{"compound": "Al2O3(0001) (α phase, clean surface)", "system": "C atom (in C6H18N3Zr; bonded to 3 H and N; C-N 1.47 Å; one of 5 alike) of reacted ZrCp(NMe2)3 (split into C6H18N3Zr (on Al and O) and C5H5 (on Al)), surface concentration Γ = 0.73 nm⁻²", "method": "HSE06 ΔSCF on r²SCAN+rVV10 geometries", "remark": "not checked against measurements; other products may be lower", "C 1s core-level shift relative to C bonded to 3 H and N in gas-phase ZrCp(NMe2)3 [eV]": 0.11}
{"compound": "α-cristobalite SiO2(101) with 4.9 F per nm²", "system": "C atom (in C2H6N; bonded to 3 H and N; one of 2 alike) of reacted Zr(NMe2)4 (split into C6H18FN3Zr (with F from the slab, on O and Si) and C2H6N (on Si)), coverage 0.61 per nm²", "method": "r²SCAN ΔSCF on r²SCAN+rVV10 geometries", "remark": "not checked against measurements; other products may be lower", "shift in C 1s binding energy from C bonded to 3 H and N in gas-phase Zr(NMe2)4 (mean over 8 atoms) [eV]": 0.91, "initial-state part of the C 1s shift (relative to C bonded to 3 H and N in gaseous Zr(NMe2)4, a mean over 8 such atoms) [eV]": 1.52, "final-state contribution to the C 1s core-level binding-energy shift relative to C bonded to 3 H and N in gas-phase Zr(NMe2)4, averaged over 8 such atoms [eV]": -0.61}
{"compound": "Ru(0001) surface with a monolayer of hydrogen adsorbed at fcc hollow sites", "system": "C atom (in a molecule with no bond to the surface; bonded to 3 H and Si; one of 3 alike) of intact adsorbed trimethyl(pyrrolidino)silane, surface concentration Γ = 0.99 nm⁻²", "method": "PBEsol ΔSCF on r²SCAN+rVV10 geometries", "remark": "not checked against measurements; the hole is probably overscreened in this small cell", "core-level C 1s binding-energy shift (relative to C bonded to 3 H and Si in gaseous SiMe3(NC4H8), after adding the adsorbate-free surface's work function) [eV]": -0.82}
{"compound": "Ge(100)-p(2×2) (clean, buckled dimers)", "system": "C atom (bonded to 3 H and C) of intact adsorbed Pt(MeCp)Me3, surface concentration Γ = 0.78 nm⁻²", "method": "r²SCAN ΔSCF on r²SCAN+rVV10 geometries", "remark": "not checked against measurements; partly dissociated, with a bond stretched by over 18%; at best metastable, as a reacted form is lower", "core-level C 1s binding-energy shift (relative to C bonded to 3 H and C in gaseous Pt(MeCp)Me3) [eV]": -0.98, "initial-state part of the C 1s shift (relative to C bonded to 3 H and C in gaseous Pt(MeCp)Me3) [eV]": 0.56, "final-state (screening) part of the C 1s shift (relative to C bonded to 3 H and C in gaseous Pt(MeCp)Me3) [eV]": -1.54}
{"compound": "clean W(110) surface", "system": "C atom (in C6H6N; bonded to H and 2 C, and to 2 W of the surface) of the adsorbed product of the step aniline → NHPh* + H* (aniline dissociates at a bond to H), surface concentration Γ = 0.88 nm⁻²", "method": "PBEsol ΔSCF on r²SCAN+rVV10 geometries", "remark": "not checked against measurements; the product may have lower forms", "core-level C 1s binding-energy shift (relative to C bonded to H and 2 C in gaseous aniline, C-C 1.39 to 1.40 Å, after adding the adsorbate-free surface's work function) [eV]": -0.44}
{"compound": "a-HfO2 (6.7 OH/nm²)", "system": "C atom (bonded to 3 H and C; one of 3 alike) of intact adsorbed tBuNH2, surface concentration Γ = 0.84 nm⁻²", "method": "HSE06 ΔSCF on r²SCAN+rVV10 geometries", "remark": "not checked against measurements; one small patch, and a learned potential made the glass", "core-level C 1s binding-energy shift (relative to C bonded to 3 H and C in gaseous tBuNH2) [eV]": -0.80}
{"compound": "Cu2O(111) (clean surface)", "system": "C atom (in C3H7Cl2Si; bonded to 3 H and C) of reacted Si(nPr)Cl3 (split into C3H7Cl2Si (on Cu and O) and Cl (on Cu)), surface concentration Γ = 0.81 nm⁻²", "method": "PBEsol ΔSCF on r²SCAN+rVV10 geometries", "remark": "not checked against measurements; another termination may be more stable; the surface is metastable, as it has a lower form; includes a rearrangement of the slab; other products may be lower", "core-level C 1s binding-energy shift (relative to C bonded to 3 H and C in gaseous Si(nPr)Cl3) [eV]": -1.18}
{"compound": "clean Cu(110) surface", "system": "C atom (in C2H6N; bonded to 3 H and N; one of 2 alike) of the adsorbed product of the step SiMe3(NMe2) → SiMe3* + NMe2*, surface concentration Γ = 0.93 nm⁻²", "method": "r²SCAN ΔSCF on r²SCAN+rVV10 geometries", "remark": "not checked against measurements; the product may have lower forms", "core-level C 1s binding-energy shift (relative to C bonded to 3 H and N in gaseous SiMe3(NMe2), after adding the adsorbate-free surface's work function) [eV]": -1.79, "initial-state C 1s CLS (ref.: C bonded to 3 H and N in gas-phase DMATMS, work function Φ of the adsorbate-free surface added) [eV]": 0.54, "final-state contribution to the C 1s core-level shift relative to C bonded to 3 H and N in gas-phase SiMe3(NMe2) (work function of the adsorbate-free surface added) [eV]": -2.33}
{"compound": "clean Pd(111) surface", "system": "C atom (in C2H5Zn; bonded to 2 H, C and Zn) of the adsorbed product of the step ZnEt2 → ZnEt* + Et*, surface concentration Γ = 0.95 nm⁻²", "method": "PBEsol ΔSCF on r²SCAN+rVV10 geometries", "remark": "not checked against measurements; the product may have lower forms", "core-level C 1s binding-energy shift (relative to C bonded to 2 H, C and Zn in gaseous ZnEt2, after adding the adsorbate-free surface's work function) [eV]": -1.20}
{"compound": "AlN(10-10) (clean surface)", "system": "C atom (in C6H18HfN3; bonded to 3 H and N; C-N 1.48 Å; one of 5 alike) of the adsorbed product of the step Hf(NMe2)4 → Hf(NMe2)3* + NMe2*, surface concentration Γ = 1.08 nm⁻²", "method": "PBEsol ΔSCF on r²SCAN+rVV10 geometries", "remark": "not checked against measurements; the product may have lower forms", "core-level C 1s binding-energy shift relative to C bonded to 3 H and N in gaseous Hf(NMe2)4, a mean over 8 such atoms [eV]": -0.12}
{"compound": "clean Rh(111) surface", "system": "C atom (bonded to 3 H and N; one of 6 alike) of intact adsorbed HfCp(NMe2)3, surface concentration Γ = 1.01 nm⁻²", "method": "RPBE ΔSCF on r²SCAN+rVV10 geometries", "remark": "not checked against measurements; partly dissociated, with a bond stretched by over 18%", "ΔBE(C 1s) vs. C bonded to 3 H and N in HfCp(NMe2)3(g) (adsorbate-free surface work function added) [eV]": -0.27}
{"compound": "bare Ta(110)", "system": "C atom (in C5H12AlO; bonded to 2 H and Al, and to 3 Ta of the surface) of reacted AlMe2(OiPr) (split into C5H12AlO (on Ta) and H (on Ta)), coverage 0.81 per nm²", "method": "r²SCAN ΔSCF on r²SCAN+rVV10 geometries", "remark": "not checked against measurements; other products may be lower", "C 1s core-level shift vs. C bonded to 3 H and Al in gaseous AlMe2(OiPr) (adsorbate-free surface work function added) [eV]": -1.36, "initial-state part of the C 1s shift (relative to C bonded to 3 H and Al in gaseous AlMe2(OiPr), after adding the adsorbate-free surface's work function) [eV]": 2.19, "final-state (screening) part of the C 1s shift (relative to C bonded to 3 H and Al in gaseous AlMe2(OiPr), after adding the adsorbate-free surface's work function) [eV]": -3.55}
{"compound": "clean Mo(110) surface", "system": "C atom (bonded to H and 2 C, and to 3 Mo of the surface) of intact adsorbed RuCp2, surface concentration Γ = 0.89 nm⁻²", "method": "RPBE ΔSCF on r²SCAN+rVV10 geometries", "remark": "not checked against measurements; partly dissociated, with a bond stretched by over 18%", "EB(C 1s) + Φ(adsorbate-free surface) − EB(C 1s, C bonded to H, 2 C and Ru in RuCp2 gas) [eV]": -1.15}
{"compound": "distorted, bare (100) slab of cubic TaN", "system": "C atom (bonded to 3 H and C) of intact adsorbed BuSH, surface concentration Γ = 0.65 nm⁻²", "method": "PBEsol ΔSCF on r²SCAN+rVV10 geometries", "remark": "not checked against measurements; the thin slab distorts; the surface is metastable, as it has a lower form; the slab is probably too thin, so it may be 0.4 eV off; the hole is probably overscreened in this small cell", "core-level C 1s binding-energy shift (relative to C bonded to 3 H and C in gaseous BuSH, after adding the adsorbate-free surface's work function) [eV]": -1.46}
{"compound": "GaN(10-10) (clean surface)", "system": "C atom (in C2H5Al; bonded to 2 H, C and Al) of reacted AlEt3 (split into C2H5Al (on Ga and N) and 2 × C2H5 (on Ga)), surface concentration Γ = 1.01 nm⁻²", "method": "PBEsol ΔSCF on r²SCAN+rVV10 geometries", "remark": "not checked against measurements; other products may be lower", "core-level shift (CLS) of C 1s relative to carbon bonded to 2 H, one C and one Al in the free AlEt3 molecule [eV]": -0.11}
{"compound": "clean Al(111) surface", "system": "C atom (in CO; bonded to O, and to Al of the surface) of the adsorbed product of the step CCTBA → CO* + C11H10Co2O5* (CCTBA dissociates at its Co-C bond), surface concentration Γ = 0.91 nm⁻²", "method": "r²SCAN ΔSCF on r²SCAN+rVV10 geometries", "remark": "not checked against measurements; the product may have lower forms", "core-level C 1s binding-energy shift (relative to C bonded to O and Co in gaseous CCTBA, a mean over 6 such atoms, after adding the adsorbate-free surface's work function) [eV]": -3.39, "initial-state part of the C 1s shift (relative to C bonded to O and Co in gaseous CCTBA, a mean over 6 such atoms, after adding the adsorbate-free surface's work function) [eV]": -0.01, "final-state (screening) part of the C 1s shift (relative to C bonded to O and Co in gaseous CCTBA, a mean over 6 such atoms, after adding the adsorbate-free surface's work function) [eV]": -3.38}